Calculated properties

With HSE06 hybrid DFT, we obtain for V₂CuPtPd₁₂ (I4/mmm) a formation energy of -0.23 eV per atom.